Crystal & Case & Method & Remark & Result \\
\hline
clean Co(0001) & Al atom (bonded to C and Cl, and to 3 Co of the surface) of intact adsorbed AlMe2Cl, coverage 1.19 per nm² & r2SCAN ΔSCF on r2SCAN+rVV10 geometries & its lab check passed, but had no case like this; partly dissociated, with a bond stretched by over 18%; its calibration, in a metal, may not carry over; at best metastable, as a reacted form is lower & BE(Al 2p3/2) relative to the Fermi edge with single-line experimental calibration 73.16 eV \\
β-Si3N4(0001) with 6.0 F and 6.0 NH per nm² & Al atom (bonded to 2 C and Cl, and to F of the surface) of intact adsorbed AlMe2Cl, coverage 0.67 per nm² & r2SCAN ΔSCF on r2SCAN+rVV10 geometries & its lab check passed, but had no case like this; its calibration, in a metal, may not carry over & Al 2p3/2 core-level binding energy (CLBE, from the surface's pre-adsorption vacuum level, aligned to one measured peak) 79.08 eV \\
bare Al(111) & surface Al atom (bonded to 6 Al, and to Cl of the adsorbate; 0.3 Å above the adsorbate-free surface's top heavy atom) beside the adsorbed product of the step WCl5 → WCl4* + Cl*, coverage 0.91 per nm² & RPBE ΔSCF on r2SCAN+rVV10 geometries & its lab check passed, but had no case like this; the product may have lower forms & BE(Al 2p3/2) relative to the Fermi edge with single-line experimental calibration 73.03 eV; E$_{B}$(Al 2p3/2) − E$_{B}$(substrate Al 2p3/2) 0.38 eV \\
HfO$_{2}$(-111) (monoclinic, fluorinated, F coverage 18.3 nm⁻²) & Al atom (bonded to O and 2 C, and to F of the surface) of intact adsorbed AlMe2(OiPr), coverage 0.76 per nm² & PBEsol ΔSCF on r2SCAN+rVV10 geometries & its lab check passed, but had no case like this; the surface is metastable, as it has a lower form; its calibration, in a metal, may not carry over; a bond of the surface opens & Al 2p3/2 core-level binding energy (CLBE, from the surface's pre-adsorption vacuum level, aligned to one measured peak) 80.11 eV \\